| formula | space group | system | experiment | theory | result |
|---|---|---|---|---|---|
| Fe6Co3PtNi2 | Imm2 | neutral antisite Co on the Ni sublattice (Co_Ni) (next to 4 Co and 8 Fe), cell size N_atoms = 36 | - | DFT-PBEsol | mean outward relaxation of the nearest neighbours around the defect 0.002 Å; largest host-atom relaxation distance 0.014 Å |
| SrScSb | I4/mmm | Hf at the Sc position (Hf_Sc), 1 of 10 replaced | - | HISS | near-Fermi-level density of states (DOS, window half-width ≈ 0.4 eV) 0.676 states/eV per atom |
| 6H-ZnS | P63mc | Rh substituting for Zn (site 2 of 3), 1 in 18 | undoped ZnS (6H, P63mc): band gap = 3.84 eV | DSH | calculated largest eigenvalue gap in the neighborhood of the Fermi level 2.679 eV; calculated HOMO-LUMO gap 2.679 eV; net μ_spin per cell 3 μB; largest local magnetic moment (spin contribution) 2.053 μB |
| ScAuZnAl | - | (110) film, about 9 Å thick | - | HISS+SOC | workfunction 4.22 eV |
| Gd2CuS2Te2O14 | P-1 | neutral vacant O site (Va_O) (site 1 of 7), 42-atom supercell, referenced to the pure elements | - | MACE-MPA-0+D3(BJ) (machine-learned potential) | formation enthalpy 2.69 eV |
| Al2S3 | C2/m | neutral antisite Al on the S sublattice (Al_S) (site 3 of 3), cell size N_atoms = 60 | - | DFT (r2SCAN) | mean outward relaxation of the nearest neighbours around the defect 0.030 Å; largest host-atom relaxation distance 0.443 Å |
| Y2Pd2Al | P4/mbm | (100) surface, 11.1 Å thick layer | - | SevenNet-0 (machine-learned potential) | surface energy σ 1.00 J/m^2 |
| TiCo2Ni3Al4 | P4mm | Zn substituting for Al (site 2 of 4), 5% Zn | - | DFT (r2SCAN) | near-Fermi-level density of states (DOS, window half-width ≈ 0.4 eV) 0.530 states/eV per atom; spin polarization near the Fermi level 10.38 %; net μ_spin per cell 3.636 μB; largest local magnetic moment (spin contribution) 0.487 μB |
| Mg6InGa5 | C2/m | neutral native Ga interstitial (Ga_i), 24-atom supercell, referenced to the pure elements | - | DFT (r2SCAN) | formation enthalpy 0.98 eV |
| Ti3Au4Al | I4/mmm | (100) surface, 6.6 Å thick layer | - | DFT-PBEsol | calculated band gap 0.00 eV |
| Ag3SF2 | Immm | (010) surface, 4.9 Å film | - | DFT (r2SCAN) | average distance from each atom to its closest neighbor 2.390 Å; geometric slab thickness excluding atomic radii 3.167 Å; closest atom–atom distance 2.354 Å |
| Ca2Pd6Ga | C2/m | - | - | PET-MAD-S 1.6 (machine-learned potential) | Hill shear modulus 34.28 GPa; E_Hill 92.71 GPa; Hill-averaged Poisson ratio 0.352; longitudinal acoustic velocity (polycrystalline average) 4.321 km s⁻¹; polycrystalline shear wave velocity 2.063 km s⁻¹; ΘD (elastic) 263.3 K |